First-principles data

At the DFT-r2SCAN level, In2GaAlO6 (space group Cm) shows a volume of 12.1 Å³ per atom.
According to DFT-r2SCAN, Ag2WO4 (space group P31m) has a volume of 13.4 Å³ per atom.
According to DFT-HSE06, MgBeTe2 (space group I-42d) has a calculated least direct gap of 2.86 eV.
At the DFT-r2SCAN level, Zn2Ti3O8 (space group R-3m) (remark: without LO-TO splitting) shows a top optical phonon of 715 cm⁻¹.
At the G0W0@r2SCAN (with r2SCAN's spin-orbit coupling added) level, GaGeSe (space group R-3m) shows a calculated least direct gap by G0W0 with spin-orbit coupling of 1.26 eV and a calculated excess of the least direct gap over the band gap by G0W0 with spin-orbit coupling of 0.00 eV.
At the DFT-r2SCAN level, NaTi2N3 (space group Cmcm) shows an energy of formation of -1.43 eV per atom.
According to DFT-r2SCAN, KGaF3 (space group P-31m) has a volume of 21.6 Å³ per atom.
At the DFT-r2SCAN level, BeNH (space group P4/nmm) shows an energy of formation of -0.87 eV per atom.